Calculated properties

According to HSE06, Ti$_{4}$ReCo (space group Cmmm) has a volume of 14.9 Å³/atom. According to HSE06, ZrFeH (space group Pmma) has a net moment of 0.35 μB/atom. At the PBEsol+DMFT level, Co$_{3}$Pt$_{3}$Cu (space group Cm) (+4.5% shear strain between [001] and [010]) shows a theoretical band gap of 0.00 eV. At the rVV10 level, LiTlO (space group C2/m) (remark: without LO-TO splitting) shows a top optical phonon of 519 cm-1.